{"compound": "BaSbO2Cl", "space_group": "Cmcm", "system": "(110) surface, ending in Ba over Cl", "method": "r²SCAN", "surface energy [J m-2]": 0.56}